With r2SCAN with spin–orbit coupling, we obtain for CaBe2Ge2 (P4/nmm) (r2SCAN structure) a resistivity–mean free path product for transport along a, constant-λ approximation of 15.1 ×10⁻¹⁶ Ω m², a product of bulk resistivity and electron mean free path for current along c, with constant mean free path of 133 ×10⁻¹⁶ Ω m² and a resistivity times electron mean free path (same λ for all states, from the directional mean of the conductivity) of 21.4 ×10⁻¹⁶ Ω m².